According to hybrid DFT (HSE06), the potassium copper vanadium fluoride KCuVF7 [C2/c, monoclinic] has a mean altermagnetic splitting in HSE06 of 0.074 eV.